Calculated properties

elemental silicon (Si) [Fd3̄m, no. 227], decohesion at a (111) layer of interstitial hydrogen atoms, hydrogen sheet concentration 7.8/nm², equivalent to 1 in each primitive planar cell, neutral supercell, split at an interlayer distance of 2.36 Å by HSE06 on r2SCAN geometries (remark: not checked against measurements; the guests' form in the crystal is probably only metastable) -> relaxed ΔW_sep per H atom (bulk-to-surface E_seg, negative if embrittling) -2.61 eV, relative change in relaxed W_sep vs. the pure crystal -101.9 %, ideal work of separation to form two relaxed surfaces -0.062 J m-2
Cu [Fm-3m], cleavage through a sheet of interstitial H in the (111) plane, 36.17 H per nm² or 2 per primitive cell of the plane, neutral cell, cut between atomic planes 2.06 Å apart by RPBE on rescaled r2SCAN geometries (remark: the guests by themselves already part the crystal) -> relaxed ΔW_sep per H atom (bulk-to-surface E_seg, negative if embrittling) -0.43 eV, relative change in relaxed W_sep vs. the pure crystal -107.0 %
Co [P63/mmc], cleavage through a sheet of interstitial H in the (0001) plane, 19.12 H per nm² or 1 per primitive cell of the plane, neutral cell, cut between atomic planes 1.98 Å apart by r2SCAN on rescaled PBEsol geometries -> relaxed ΔW_sep per H atom (bulk-to-surface E_seg, negative if embrittling) -0.56 eV, relative change in relaxed W_sep vs. the pure crystal -38.5 %
Mo [Im-3m], cleavage through a sheet of interstitial H in the (100) plane, 20.14 H per nm² or 2 per primitive cell of the plane, neutral cell, cut between atomic planes 1.58 Å apart by DFT (r2SCAN) (remark: may depend on the slab's thickness; r2SCAN probably overstates the clean faces' magnetism) -> relaxed ΔW_sep per H atom (bulk-to-surface E_seg, negative if embrittling) -0.97 eV, relative change in relaxed W_sep vs. the pure crystal -44.7 %
elemental ruthenium (Ru) [P6₃/mmc, no. 194], decohesion at a (0001) layer of interstitial hydrogen atoms, Γ_H = 3.95 nm⁻² (1 per 4 primitive 2D cells), cell charge q = 0, cleaved between atomic planes spaced by 2.13 Å by DFT (r2SCAN) -> relaxed ΔW_sep per H atom (bulk-to-surface E_seg, negative if embrittling) -1.00 eV, relative change in relaxed W_sep vs. the pure crystal -11.1 %
aluminium (Al) [Fm3̄m, no. 225], decohesion at a (111) layer of interstitial hydrogen atoms, Γ_H = 3.63 nm⁻² (1 per 4 primitive 2D cells), cell charge q = 0, cleaved between atomic planes spaced by 2.30 Å by DFT (r2SCAN) -> relaxed ΔW_sep per H atom (bulk-to-surface E_seg, negative if embrittling) -0.63 eV, relative change in relaxed W_sep vs. the pure crystal -19.5 %
InP [F-43m], cleavage through a sheet of interstitial H in the (110) plane, 8.11 H per nm² or 2 per primitive cell of the plane, neutral cell, cut between atomic planes 2.09 Å apart, with In and P outermost on both sides by r2SCAN+rVV10 on r2SCAN geometries (remark: not checked against measurements; the guests' form in the crystal is probably only metastable) -> relaxed ΔW_sep per H atom (bulk-to-surface E_seg, negative if embrittling) -0.69 eV, relative change in relaxed W_sep vs. the pure crystal -53.4 %, ideal work of separation to form two relaxed surfaces 0.783 J m-2
aluminium nitride (AlN) [P6₃mc, no. 186], decohesion at a (101̄0) layer of interstitial hydrogen atoms, wurtzite phase, H areal density 6.47 nm⁻², i.e. 1 per in-plane primitive cell, no net charge, cleavage between atomic layers separated by 1.79 Å, mixed Al/N termination on each side by DFT (r2SCAN) (remark: not checked against measurements; may depend on the slab's thickness) -> relaxed ΔW_sep per H atom (bulk-to-surface E_seg, negative if embrittling) -3.08 eV, relative change in relaxed W_sep vs. the pure crystal -65.9 %, ideal work of separation to form two relaxed surfaces 1.65 J m-2
aluminum(III) oxide (Al₂O₃) [R3̄c, no. 167], decohesion at a (011̄2) layer of interstitial hydrogen atoms, corundum lattice, H sheet concentration 8.2 at./nm² (2 per primitive surface unit cell), cell neutral overall, parted between atomic planes initially 1.35 Å apart, both halves ending in O by PBEsol on rescaled r2SCAN geometries (remark: not checked against measurements; may depend on the slab's thickness) -> relaxed ΔW_sep per H atom (bulk-to-surface E_seg, negative if embrittling) -1.51 eV, relative change in relaxed W_sep vs. the pure crystal -53.5 %, ideal work of separation to form two relaxed surfaces 1.71 J m-2